Simulation summary

formula & case & method & remark & O 1s XPS binding energy shift (initial-state approximation) referenced to the mean of all O sites in the defect-free film [eV] & O 1s BE shift (initial state only, same atom, defective minus pristine) [eV] \\
\hline
low-density non-crystalline InGaZnO4 (mass density 4.75 g/cm³) & O atom (bonded to 1 Ga and 2 Zn; 2.71 Å from the defect) at interstitial H (charge -1; as H on metal; nearest metals In at 1.8 Å, Ga at 2.7 Å, Zn at 2.8 Å, Ga at 3.1 Å and In at 3.3 Å) & r2SCAN meta-GGA & not checked against measurements; a learned potential made the glass; usually not the lowest form at this charge; without the cell's charged background, about 0.2 eV higher per unit of positive charge; with the core hole its sign may differ & -0.37 & -0.11 \\